At the r2SCAN level, Re_Pt (site 1 of 2) in Ni3Ti-type Pt3Ti (1 in 24) (remark: doubtful: the average over energy may be far from the value at the Fermi level itself, and can even change the other way) shows an electronic DOS in a window of about ±0.4 eV centered on the Fermi energy of 0.473 states/eV per atom.
According to HSE06, a sheet of BiSb2GaSe6 (remark: doubtful) has a CBM depth below vacuum of 4.6 eV.
At the HSE06 level, H_i^{0} in HfLi2F6 (space group P-31m, trigonal) (27-atom cell) (remark: doubtful: the cell's symmetry or starting geometry may have kept it from a lower structure) shows a computed largest E_g near the Fermi energy of 7.203 eV, a computed HOMO-LUMO energy gap ΔE_HL of 1.995 eV and a maximum site-projected spin moment of 0.116 μ_B.
According to HISS, Cu4Ni2InSn (space group Imma) (remark: doubtful: it includes the strain energy of another functional's geometry) has a mixing energy relative to Cu2NiSn and Cu2NiIn in the P4/nmm structure of -7.890 meV/atom.